HSE06 hybrid DFT gives Ca on Hf's site next to Zr on Hf's site in monoclinic HfO2 in P21/c (charge -1, spin 1/2, about C1 symmetry, nucleus: Hf with 7 O at 1.97 to 2.27 Å, 2.12 Å from the atom with the most spin) (remark: this charge is never the stable one; the isotropic part lacks core polarization) an isotropic component of the ¹⁷⁷Hf hyperfine tensor of -23.0 MHz and a dipolar ¹⁷⁷Hf hyperfine coupling constant T (A∥ = a_iso + 2T) of 1.71 MHz.